First-principles data

formula & space group & theory & theoretical VBM–CBM gap [eV] \\
\hline
thortveitite (Sc$_2$Si$_2$O$_7$) & - & HSE & 6.42 \\
La$_2$GeI$_2$ & No. 164 & G0W0 with spin-orbit coupling & 0.55 \\
HgPo & No. 194 & r²SCAN+rVV10 & 0.00 \\
CaSnI$_4$ (calcium tin iodide) & No. 25 & HSE & 1.93 \\